{"formula": "Cu4MgLa", "sg": "F-43m, cubic", "case": "(100) facet", "xc": "r²SCAN", "specific surface energy [J/m²]": 1.17}
{"formula": "V3Fe4Ga", "sg": "Im-3m", "case": "(111) surface", "xc": "r²SCAN", "specific surface energy [J/m²]": 2.37}
{"formula": "As7Te7Cl6F", "sg": "R3, rhombohedral", "case": "(0001) facet", "xc": "r2SCAN+rVV10", "specific surface energy [J/m²]": 0.25}
{"formula": "AlZnAu4Sc2", "sg": "P-3m1, trigonal", "case": "(11-20) facet", "xc": "r²SCAN", "specific surface energy [J/m²]": 1.42}
{"formula": "AlMn2YGe", "sg": "I4mm, tetragonal", "case": "(112) facet", "xc": "r²SCAN", "specific surface energy [J/m²]": 1.33}
{"formula": "Sn3Li2S4", "sg": "R-3m, rhombohedral", "case": "(0001) facet", "xc": "r2SCAN+rVV10", "remark": "perhaps lowered by a distortion", "specific surface energy [J/m²]": 0.22}
{"formula": "boron carbide", "sg": "Cmc2_1, orthorhombic", "case": "(110) facet", "xc": "r²SCAN", "remark": "may be polar", "specific surface energy [J/m²]": 3.60}
{"formula": "HgNaAs", "sg": "P-62m, hexagonal", "case": "(21-31) facet", "xc": "r2SCAN+rVV10", "specific surface energy [J/m²]": 0.50}